pristine Mo(110), surface Mo atom (bonded to 10 Mo, and to Co of the adsorbate; 0.1 Å above the adsorbate-free surface's top heavy atom; one of 3 alike) beside the adsorbed product of the step Co(C5H5)(CO)* → Co(C5H5)* + CO* (earlier: CoCp(CO)2 dissociates at its bond to CO), surface coverage 0.89 nm⁻² by r²SCAN+rVV10 (remark: the product may have lower forms) -> Mo-Mo bond length (min) 2.64 angstrom, maximum bond distance r_max(Mo–Mo) 3.23 angstrom, d(Mo–Co_ads) 2.34 angstrom